N vacancy near the interface of Si₃N₄ deposited on the polar faces of GaN, depth 3.4 Å in a-Si₃N₄ from interface 1 with the Ga face (0001) of GaN / r2SCAN (remark: one site in one model; the same calculation in HSE06 missed its lab check) / Fermi level position above the GaN VBM where the stable charge state changes between +1 and 0: 2.10 eV